| compound | symmetry | system | theory | remark | energy of formation [eV] |
|---|---|---|---|---|---|
| In4GaB2As7 | Imm2 | neutral indium-site vacancy (site 1 of 2), 28-atom supercell, referenced to the pure elements | DFT-PBEsol | - | 2.12 |
| Ti12InSn3 | Pmmm | neutral tin-site vacancy (site 1 of 2), 32-atom supercell, referenced to the pure elements | DFT (LDA) | doubtful: it includes the strain energy of another functional's geometry | 4.69 |
| CsHg2InTe4 | I222 | neutral Hg interstitial, 32-atom cell, from the pure elements | PET-OMat-S (machine-learned potential) | - | 0.06 |
| Ta2NbSb | P42/mmc | neutral Ta-on-Nb antisite, 32-atom cell, from the pure elements | rev-vdW-DF2 | doubtful: it includes the strain energy of another functional's geometry | 0.26 |
| SnGe5N8 | I-4 | neutral Sn-on-Ge antisite (site 2 of 2), 28-atom cell, from the pure elements | DFT-HSE06 | doubtful: it includes the strain energy of another functional's geometry | 0.59 |
| ZrIrAs | Imm2 | neutral zirconium-site vacancy (16-fold site), 24-atom supercell, referenced to the pure elements | DFT-PBEsol | - | 4.06 |
| BaFeTeO6 | P312 | neutral oxygen-site vacancy, 27-atom supercell, referenced to the pure elements | SCAN+rVV10 | doubtful: it includes the strain energy of another functional's geometry | 2.86 |
| TiMnIrSn | F-43m | neutral Ir-on-Mn antisite, 32-atom cell, from the pure elements | MACE-MPA-0 (machine-learned potential) | - | -0.30 |